[BEEF-vdW] terbium iron garnet (Fe₅Tb₃O₁₂): bulk modulus = 144 GPa